* zircon-type ZrSiO4, As_i migration, path: the lowest for long-range travel along one line, charge +3: HSE06 hybrid DFT (remark: not checked against measurements) diffusion energy barrier 1.51 eV
* diffusion of the interstitial F along the Σ3 (112)[1-10] symmetric tilt grain boundary in CsCl-type NiAl: GGA-PBEsol (remark: not checked against measurements) barrier height for diffusive migration along [1-10] 0.76 eV, barrier height for diffusive migration along [11-1] 0.84 eV, excess migration barrier over bulk for the easiest direction 0.52 eV, migration barrier in the easiest direction minus the bulk's, plus the segregation energy -0.29 eV
* diffusion of the pair of substitutional As and a vacancy on Si sites along the coincidence interface of tetragonal WSi2(110) with Ti-terminated TiN(111), matched at 4:9 surface cells, rotated by 0.2°, TiN strained by 1.2% and 0.4%: r2SCAN meta-GGA (remark: this method missed its lab check; an idealized interface) barrier height for diffusive migration along [-111] 2.49 eV, migration energy in the plane, orthogonal to [-111] 2.49 eV, excess migration barrier over bulk for the easiest direction 1.49 eV, migration barrier in the easiest direction minus the bulk's, plus the segregation energy 0.44 eV
* IrO2 (space group P42/mnm), Co migration by the vacancy mechanism, on Ir's site, paired with a vacancy of Ir: RPBE on r2SCAN geometries (remark: not checked against measurements; a lower path may be missing; activation energies built on it missed their lab check) energy barrier for migration parallel to [1-10] 3.70 eV, upper bound on the migration barrier for three-dimensional diffusion 3.70 eV, peak energy of the highest impurity–vacancy exchange step, measured from the most strongly bound impurity–vacancy pair 1.92 eV
* Ta2N (space group P-31m), Sb migration by the vacancy mechanism, on Ta's site, paired with a vacancy of Ta: RPBE on r2SCAN geometries (remark: not checked against measurements; activation energies built on it missed their lab check) migration energy in the (001) plane 4.05 eV, upper bound on the migration barrier for three-dimensional diffusion 4.24 eV, peak energy of the highest impurity–vacancy exchange step, measured from the most strongly bound impurity–vacancy pair 3.85 eV
* diffusion of the interstitial B along the (114)[1-10] symmetric tilt grain boundary in C11b MoSi2: r2SCAN meta-GGA (remark: not checked against measurements; a path might leave an antisite behind) barrier height for diffusive migration along [1-10] 1.64 eV, excess migration barrier over bulk for the easiest direction -0.52 eV, migration barrier in the easiest direction minus the bulk's, plus the segregation energy -1.87 eV
* RuTi (space group Pm-3m), vacancy-mediated sodium diffusion, Ru-site substitutional–vacancy pair, vacancy also on the Ru site: optB86b-vdW on r2SCAN geometries (remark: not checked against measurements; an upper bound; activation energies built on it missed their lab check) barrier to long-range 3D migration 3.91 eV, peak energy of the highest impurity–vacancy exchange step, measured from the most strongly bound impurity–vacancy pair 1.69 eV
* Ti2AlC (space group P6_3/mmc), vacancy-mediated gold diffusion, Al-site substitutional–vacancy pair, vacancy also on the Al site: r2SCAN meta-GGA (remark: not checked against measurements; activation energies built on it missed their lab check) migration energy in the (001) plane 0.95 eV, peak energy of the highest impurity–vacancy exchange step, measured from the most strongly bound impurity–vacancy pair 0.31 eV
* WSi2 (space group I4/mmm), Sn_i migration: PBEsol on r2SCAN geometries (remark: not checked against measurements) migration energy in the (001) plane 2.72 eV
* diffusion of the interstitial C along the Σ9 (221)[1-10] symmetric tilt grain boundary in CsCl-type RuAl: GGA-PBEsol (remark: not checked against measurements) barrier height for diffusive migration along [1-10] 1.42 eV, barrier height for diffusive migration along [11-4] 2.15 eV, excess migration barrier over bulk for the easiest direction -0.30 eV, migration barrier in the easiest direction minus the bulk's, plus the segregation energy -1.27 eV
* PtAl2 (space group Fm-3m), Nb migration by the vacancy mechanism, on Al's site, paired with a vacancy of Al: r2SCAN meta-GGA (remark: not checked against measurements; activation energies built on it missed their lab check) barrier to long-range 3D migration 1.24 eV, peak energy of the highest impurity–vacancy exchange step, measured from the most strongly bound impurity–vacancy pair 1.24 eV
* TiB2 (space group P6/mmm), Ca migration by the vacancy mechanism, on Ti's site, paired with a vacancy of Ti: PBEsol on r2SCAN geometries (remark: not checked against measurements; activation energies built on it missed their lab check) migration energy in the (001) plane 5.93 eV, upper bound on the migration barrier for three-dimensional diffusion 9.26 eV, peak energy of the highest impurity–vacancy exchange step, measured from the most strongly bound impurity–vacancy pair 3.58 eV
* NiSi2 (space group Fm-3m), vacancy-mediated cobalt diffusion, begun from Co on an Si site and an Si vacancy, lowest pair configuration with Co relocated to an Ni site: PBEsol on r2SCAN geometries (remark: not checked against measurements; an upper bound; activation energies built on it missed their lab check) barrier to long-range 3D migration 2.25 eV, peak energy of the highest impurity–vacancy exchange step, measured from the most strongly bound impurity–vacancy pair 1.56 eV
* RuSi (space group Pm-3m), ruthenium vacancy diffusion, diffusion of the material's own atoms: PBEsol on r2SCAN geometries (remark: not checked against measurements; sensitive to the numerical settings; activation energies built on it missed their lab check) barrier to long-range 3D migration 3.99 eV
* Cu (space group Fm-3m), vacancy-mediated beryllium diffusion, Cu-site substitutional–vacancy pair, vacancy also on the Cu site: optB86b-vdW on r2SCAN geometries (remark: not checked against measurements) barrier to long-range 3D migration 0.56 eV, peak energy of the highest impurity–vacancy exchange step, measured from the most strongly bound impurity–vacancy pair 0.55 eV, solute–vacancy binding enthalpy at 0 K (positive when the pair is bound) 0.02 eV
* Mo3Si (space group Pm-3n), Co migration by the vacancy mechanism, on Mo's site, paired with a vacancy of Mo: PBEsol on r2SCAN geometries (remark: not checked against measurements; an upper bound; activation energies built on it missed their lab check) barrier to long-range 3D migration 2.09 eV, peak energy of the highest impurity–vacancy exchange step, measured from the most strongly bound impurity–vacancy pair 1.28 eV
* diffusion of the interstitial H along the coincidence interface of Al3Sc(111) with Si-terminated 3C-SiC(111), surface cell ratio 4:13, misorientation 13.9°, ε1 = 4.1% and ε2 = 4.1% in SiC: GGA-PBEsol (remark: the same calculation in r2SCAN missed its lab check; an idealized interface) barrier height for diffusive migration along [10-1] 0.65 eV, barrier height for diffusive migration along [-12-1] 0.65 eV, excess migration barrier over bulk for the easiest direction 0.45 eV, migration barrier in the easiest direction minus the bulk's, plus the segregation energy -0.29 eV
* MoC (space group P-6m2), vacancy-mediated bismuth diffusion, Mo-site substitutional–vacancy pair, vacancy also on the Mo site: optB86b-vdW on r2SCAN geometries (remark: not checked against measurements; activation energies built on it missed their lab check) barrier to long-range 3D migration 3.72 eV, peak energy of the highest impurity–vacancy exchange step, measured from the most strongly bound impurity–vacancy pair 1.57 eV
* Ru2Al3 (space group I4/mmm), vacancy-mediated gallium diffusion, Al-site substitutional–vacancy pair, vacancy also on the Al site: PBEsol on r2SCAN geometries (remark: not checked against measurements; an upper bound; activation energies built on it missed their lab check) migration energy in the (001) plane 0.85 eV, upper bound on the migration barrier for three-dimensional diffusion 3.42 eV, peak energy of the highest impurity–vacancy exchange step, measured from the most strongly bound impurity–vacancy pair 0.64 eV
* HfC (space group Fm-3m), vacancy-mediated silicon diffusion, C-site substitutional–vacancy pair, vacancy also on the C site: RPBE on r2SCAN geometries (remark: not checked against measurements; activation energies built on it missed their lab check) barrier to long-range 3D migration 2.81 eV, peak energy of the highest impurity–vacancy exchange step, measured from the most strongly bound impurity–vacancy pair 2.79 eV
* BN (space group F-43m), Si migration by the interstitial mechanism, path: the lowest for long-range travel, charge 0: r2SCAN meta-GGA (remark: not checked against measurements) diffusion energy barrier 5.79 eV, activation volume for migration (positive when the barrier increases with pressure) 2.8 Å3, lowest slope of migration energy vs. tensile biaxial strain in the (001) plane among hop orientations -152 meV/%, dE_m/dε for in-plane biaxial strain, (001) plane (ε > 0 in tension, max. over orientations) -84 meV/%, (∂Em/∂ε)_min over orientations, uniaxial stress along [110], tension positive -506 meV/%, largest (most positive) strain coefficient of the migration energy among orientations, under uniaxial tension along [110] 353 meV/%
* TiSi2 (space group Cmcm), vacancy-mediated chromium diffusion, on the Ti site, paired with a V_Ti, axes a < c < b: RPBE on r2SCAN geometries (remark: not checked against measurements; an upper bound; activation energies built on it missed their lab check) energy barrier for migration parallel to [001] 4.38 eV, upper limit of the migration energy within the (010) plane 4.84 eV, upper bound on the migration barrier for three-dimensional diffusion 5.90 eV, peak energy of the highest impurity–vacancy exchange step, measured from the most strongly bound impurity–vacancy pair 3.02 eV
* ScAl (space group Pm-3m), vacancy-mediated lithium diffusion, Al-site substitutional–vacancy pair, vacancy also on the Al site: r2SCAN meta-GGA (remark: not checked against measurements; the whole cell distorts, so it may depend on the cell's size; an upper bound; activation energies built on it missed their lab check) barrier to long-range 3D migration 2.90 eV, peak energy of the highest impurity–vacancy exchange step, measured from the most strongly bound impurity–vacancy pair 1.91 eV
* transport of a substitutional S atom with an accompanying vacancy on the Ir sublattice along the Σ3 (112)[1-10] symmetric tilt grain boundary of CsCl-prototype IrAl: GGA-PBEsol (remark: not checked against measurements; a lower path may exist) barrier height for diffusive migration along [1-10] 3.86 eV
* diffusion of the pair of substitutional Cl and a vacancy on Sc sites along the Σ5 (210)[001] symmetric tilt grain boundary in L12 Al3Sc: r2SCAN meta-GGA (remark: not checked against measurements; a path might leave an antisite behind; may depend on the cell's width; a lower path may exist) barrier height for diffusive migration along [1-20] 2.44 eV, excess migration barrier over bulk for the easiest direction -0.55 eV, migration barrier in the easiest direction minus the bulk's, plus the segregation energy -2.46 eV
* Ni adatom on Ni/Si-terminated δ-Ni2Si(011), ideal surface with the energetically preferred termination: GGA-PBEsol (remark: the same calculation in r2SCAN missed its lab check on pure metals' adatoms; a lower path may exist; may depend on the cell's size; may not be converged with the cell's size; this ideal face wouldn't be stable in equilibrium) Em∥, migration barrier in the [100] direction 1.35 eV
* diffusion of the Co vacancy along the Σ11 (113)[1-10] symmetric tilt grain boundary in fluorite CoSi2: r2SCAN meta-GGA (remark: not checked against measurements) barrier height for diffusive migration along [1-10] 2.06 eV
* NbSi2 (space group P6_222), Cu_i migration: PBEsol on r2SCAN geometries (remark: not checked against measurements) energy barrier for migration parallel to [100] 1.51 eV, barrier to long-range 3D migration 1.85 eV, solution energy at the highest saddle point, relative to bulk Cu 3.70 eV
* diffusion of the pair of substitutional Ti and a vacancy on Si sites along the coincidence interface of tetragonal MoSi2(110) with Ti-terminated TiN(111), surface cell ratio 4:9, misorientation 0.1°, ε1 = 0.9% and ε2 = 0.6% in TiN: RPBE (remark: the same calculation in r2SCAN missed its lab check; an idealized interface) barrier height for diffusive migration along [-111] 2.01 eV, migration energy in the plane, orthogonal to [-111] 2.01 eV, excess migration barrier over bulk for the easiest direction 0.97 eV, migration barrier in the easiest direction minus the bulk's, plus the segregation energy 0.20 eV
* RhAl (space group Pm-3m), vacancy-mediated bismuth diffusion, Rh-site substitutional–vacancy pair, vacancy also on the Rh site: RPBE on r2SCAN geometries (remark: not checked against measurements; an upper bound; activation energies built on it missed their lab check) barrier to long-range 3D migration 3.01 eV, peak energy of the highest impurity–vacancy exchange step, measured from the most strongly bound impurity–vacancy pair 1.46 eV
* Nb (space group Im-3m), Li migration by the vacancy mechanism, on Nb's site, paired with a vacancy of Nb: optB86b-vdW on r2SCAN geometries (remark: not checked against measurements) barrier to long-range 3D migration 0.61 eV, peak energy of the highest impurity–vacancy exchange step, measured from the most strongly bound impurity–vacancy pair 0.32 eV, solute–vacancy binding enthalpy at 0 K (positive when the pair is bound) 0.22 eV
* IrSi (space group Pnma), In migration by the interstitial mechanism, axes b < a < c: r2SCAN meta-GGA (remark: not checked against measurements) energy barrier for migration parallel to [010] 2.24 eV, barrier to long-range 3D migration 2.71 eV, solution energy at the highest saddle point, relative to bulk In 5.02 eV